compound & space group & theory & result \\
\hline
LaZrTaO6 & P4_2nm & DFT (r2SCAN) & density 6.715 g/cm³; mean distance to the nearest neighbour 2.049 Å; lattice constant a 4.993 Å; lattice constant c 10.06 Å; mean distance from the La site to its 6 nearest neighbours 2.400 Å \\
L12 Cu3Al & Pm-3m & hybrid DFT (HSE06) & volume 12 Å³/atom \\
Ba2O8IBr3 & C2 & hybrid DFT (HSE06) & calculated band gap 2.9 eV \\
Ca4OS3 & Pmn2_1 & SevenNet-l3i5 (machine-learned potential) & volume 25 Å³/atom \\